Simulation summary

Compound & Case & Functional & Remark & Result \\
\hline
RuAl(110)/FE-Hf0.5Zr0.5O2(001) (Pca2_1)/RuAl(110) junction at zero bias (short circuit) & 8 cation planes thick, ordered alloy, CsCl-type RuAl strained to fit the film, abrupt single-domain model, polarization counted from cubic fluorite, with 1/2 O removed and 1/2 N added for each outermost cation at its top interface, polarized away from the top interface, at the interface that the polarization points away from & r2SCAN+rVV10 & not checked against measurements & distance from the film's outermost cations to the electrode's first plane 2.74 Å; buckling of the electrode's first plane 0.32 Å; Bader charge of the nearer half of the electrode 5.11 e/nm²; mean Bader charge of the film's outermost N -1.61 e; mean Bader charge of the film's outermost O -1.44 e; greatest height of the film's N beyond its outermost cations 1.66 Å \\
a shorted capacitor of wurtzite Al0.67Sc0.33N (0001) between Mo(110) electrodes & 8 cation planes thick, ordered alloy with zigzag chains of the rarer cation, bcc Mo strained to fit the film, single domain, with Mg in place of all the outermost cations at its top interface, polarized away from the top interface, at the interface that the polarization points away from & r2SCAN+rVV10 & not checked against measurements & distance from the film's outermost cations to the electrode's first plane 2.57 Å; buckling of the electrode's first plane 0.47 Å; Bader charge of the nearer half of the electrode 6.43 e/nm²; mean Bader charge of the film's outermost N -1.77 e; greatest height of the film's N beyond its outermost cations 1.17 Å \\